Calculated properties

Bi_5 cluster on β-Si3N4(10-10) with 4.5 NH2 and 4.5 NH groups per nm², lowest flat-lying form
functional: r²SCAN+rVV10
shortest Bi-Bi distance within the cluster: 2.82 Å
shortest distance to a surface H atom: 3.03 Å
net Bader charge on the cluster: 0.03 e
net Hirshfeld spin moment on the cluster: 0.9 μB
adhesion energy against the free cluster frozen in this shape (positive if bound): 0.81 eV

Bi_2 cluster on the bare TiSi2(001) surface of the C54 phase, lowest form found, including any reaction with the surface
functional: r²SCAN+rVV10
remark: it reacts with the surface, and a lower structure may well be missing; the thin slab distorts; the surface is metastable, as it has a lower form
shortest Bi-Bi distance within the cluster: 3.36 Å
shortest distance to a surface Si atom: 2.68 Å
net Bader charge on the cluster: -0.56 e
net Hirshfeld spin moment on the cluster: 0.0 μB
adhesion energy against the free cluster frozen in this shape (positive if bound): 5.19 eV